We ran DFT-PBEsol on WSe3 (Pm-3m, no. 221) and found that its frequency of the lowest Γ-point optical mode (negative values denote imaginary frequencies) is -41.98 cm^-1.